Formula & System & Theory & Remark & log10 of the forward rate constant in s⁻¹ at 200 °C & log10 of the forward rate constant in s⁻¹ at 300 °C & log10 of the forward rate constant in s⁻¹ at 400 °C & Base-10 logarithm of the per-site reverse rate constant in s⁻¹ at 300 °C and unit coverages \\
\hline
surface reaction NH_ad → H_ad + N_ad on Ru(0001) in the presence of 9.8 coadsorbed NH per nm² & surface cell area 1.02 nm² & harmonic transition-state theory on r2SCAN+rVV10//rev-vdW-DF2 & the same calculation in rev-vdW-DF2 missed its lab check on clean surfaces' barriers; the layer rearranges into a higher form than its reference, and a lower one may exist & 1.9 & 3.9 & 5.4 & 6.1 \\
surface reaction MoO$_{2}$(C$_{2}$H$_{5}$)F_ads → MoO$_{2}$(C$_{2}$H$_{4}$)F_ads + H_ads on single-crystal Mo(110) & - & harmonic transition-state theory on r2SCAN+rVV10//rev-vdW-DF2 & the same calculation in rev-vdW-DF2 missed its lab check on barriers & 9.6 & 10.1 & 10.5 & 1.6 \\